Calculated properties

We ran HSE06 hybrid DFT on NiPd2P4S2 in P21/c and found that its calculated bandgap is 1.89 eV. We ran r2SCAN meta-GGA on MgGa12N2 in R-3m (no spin) and found that its V/N is 19.0 Å3/atom. When ZnAl2SnSb4 in P-42m is calculated with HSE06 hybrid DFT, the calculated minimum direct energy gap is 0.51 eV and the bandgap calculated with spin–orbit coupling (SOC) is 0.14 eV. We ran r²SCAN+rVV10 on the (321) surface of Ru3In2Sb5 in I-43m and found that its E$_{surf}$ is 1.30 J/m^2. When Zr8Ta3SbO26 in Pnc2 is calculated with HSE06 hybrid DFT, the calculated bandgap is 4.32 eV. When the scandium tungsten oxide Sc$_2$WO$_6$ in P321 (gap: HSE06, wavelength: 193, period: 100, width: 30, height: 150) is calculated with r²SCAN with the gap of HSE06, with independent particles, the thin-film refractive index (n) at λ = 193 nm is 2.30 and the k$_{film}$(193 nm) is 1.35. When the calcium yttrium indium telluride Ca$_2$Y$_3$In$_3$Te$_8$ in R-3m (temperature: 300, mass of: Y, mass: 175.0) is calculated with Boltzmann equation in r²SCAN, with Y's mass set to 175, the share of κ$_{lat}$ due to interband phonon tunnelling at 300 K (r2SCAN, Boltzmann equation, mass substitution on one element) is 14.29 %, the four-phonon contribution to the total scattering rate of heat-carrying phonons at 300 K with one element's mass modified (BTE, r2SCAN) is 11.6 %, the Λ$_{50}$ at 300 K (phonon BTE, r2SCAN, mass of one element changed) is 18.4 nm, the κ$_{ph}$,a (300 K, r2SCAN BTE, modified mass for one atomic species) is 1.41 W/(m K), the r2SCAN lattice thermal conductivity κ$_{lat}$ in the b direction at 300 K from the Boltzmann transport equation with one element's mass altered is 1.41 W/(m K) and the phonon thermal conductivity in the c direction at 300 K from the BTE with r2SCAN force constants and one element assigned a different mass is 1.39 W/(m K). We ran r2SCAN meta-GGA on a (110) slab of Zr$_6$Os$_2$Ir intermetallic in I4/mmm and found that its E$_{surf}$ is 1.72 J/m^2. When BaCd$_4$Al$_2$ intermetallic in I4/mmm is calculated with r2SCAN meta-GGA, the ΔE$_f$ is -0.09 eV atom⁻¹. When CuAgP4 in P-1 (temperature: 600, bands: hse06, carriers: holes, doping: 19) is calculated with r²SCAN's bands fitted to HSE06's (with spin-orbit coupling), the E$_g$ of the adopted band structure in HSE06 with spin-orbit interaction is 1.21 eV. When Sn$_3$Ge$_5$Si$_2$O$_{20}$ in P2 is calculated with HSE06 hybrid DFT, the calculated minimum direct energy gap is 3.73 eV. When CsTa2RuTe3 in P21/m is calculated with r2SCAN meta-GGA, the plasma frequency for light polarized along a is 0.23 eV, the intraband plasma frequency for b-axis polarisation is 2.46 eV, the intraband plasma frequency for c-axis polarisation is 0.26 eV and the Drude plasma frequency anisotropy ratio at the r2SCAN level (largest over second largest of the three axes) is 7.9.